DFT results

compound & system & functional & Bader charge of the reacting Ru atom at the transition state [e] & Bader charge of the reacting Hf atom at the transition state [e] & Bader charge of the reacting O atom at the transition state [e] \\
\hline
bare Ru(0001) slab & reaction Hf(OtBu)4 → Hf(OtBu)3* + OtBu* (Hf(OtBu)4 = tetrakis(tert-butoxo)hafnium) at a full inhibitor layer of aniline (bound by aniline → C6H6N* + ½ H2; 1.9 per nm²), 1.57 nm² surface unit cell & r2SCAN+rVV10 & 0.19 & 2.61 & -1.15 \\